Calculations on La5YAu6 (Immm) with r2SCAN yield a width of the hyperbolic region of 0.00 eV and a mean imaginary part of the interband dielectric function from 800 to 2500 nm of 28.
Calculations on Sr3Cu2Fe2O5Se2 (I4/mmm) with r2SCAN yield a Pugh ratio (K/G) of 2.03, a longitudinal sound velocity of 5.30 km s⁻¹, a transverse sound velocity of 2.89 km s⁻¹, a Debye sound velocity vD of 3.22 km s⁻¹, a Debye temperature θD of 389 K and an amorphous limit of the lattice thermal conductivity of 1.0 W m⁻¹ K⁻¹.
With r2SCAN, we obtain for Pa2GeAs3 (P-4m2) a mean atomic volume of 21.8 Å³/atom.
Calculations on CaMg2Rh2 (P4/mbm) with r2SCAN yield a width of the hyperbolic region of 0.00 eV and a mean imaginary part of the interband dielectric function from 800 to 2500 nm of 36.